DFT results

amorphous InGaZnO₄, In atom (bonded to 6 O; 2.88 Å from the defect) at interstitial H (charge +1; as a hydroxyl; nearest metals In at 2.4 Å, In at 2.7 Å, Zn at 2.8 Å, Ga at 2.8 Å and In at 2.9 Å) / HSE06 on r2SCAN geometries (remark: such values missed their lab check, which had only other elements; a learned potential made the glass; the sign means little, as η is near 1) / quadrupole coupling C_Q of ¹¹⁵In: 213 MHz
amorphous In-Ga-Zn oxide (In:Ga:Zn = 10:1:1), In atom (bonded to 5 O and 1 H; to 5 O without the defect; 2.10 Å from the defect) at an O vacancy holding two H (charge 0; as two H on metals; the missing O was bonded to 3 In and 1 Zn; nearest metals In at 2.1 Å, In at 2.2 Å, Zn at 2.3 Å, In at 3.1 Å and In at 3.2 Å) / r2SCAN meta-GGA (remark: such values missed their lab check, which had only other elements; a learned potential made the glass) / quadrupole coupling C_Q of ¹¹⁵In: 192 MHz / field-gradient asymmetry η: 0.32
amorphous indium gallium zinc oxide with an atomic ratio of In:Ga:Zn = 1:1:2, In atom (bonded to 6 O at 2.14 to 2.36 Å), defect-free quenched configuration #3 / r2SCAN with semicore states (remark: such values missed their lab check, which had only other elements; a learned potential made the glass) / quadrupole coupling C_Q of ¹¹⁵In: -200 MHz
amorphous indium gallium zinc oxide with an atomic ratio of In:Ga:Zn = 2:1:3, In atom (bonded to 6 O; 2.62 Å from the defect) at interstitial H (charge -1; as a hydroxyl; nearest metals Zn at 2.4 Å, Zn at 2.5 Å, In at 2.6 Å, In at 2.6 Å and In at 2.7 Å) / LAK on r2SCAN geometries (remark: such values missed their lab check, which had only other elements; a learned potential made the glass; metals trap two of the electrons, and in HSE06 such forms are almost never as stable as charge +1; includes a lasting rearrangement of the glass) / quadrupole coupling C_Q of ¹¹⁵In: 117 MHz